Formula & Space group & Theory & Result \\
\hline
lanthanum cadmium germanide (LaCdGe) & P6$_{3}$mc, #186 & PET-OMAD-S (machine-learned potential) & modulus of rigidity (Hill average) 36.95 GPa; modulus of elasticity (Hill average) 92.75 GPa; C11 133.1 GPa; C12 57.55 GPa; C13 40.08 GPa; C33 67.62 GPa \\
LaPd2As2 & I4/mmm & r²SCAN & DOS within ~0.2 eV of E$_{F}$ 0.303 states/eV per atom \\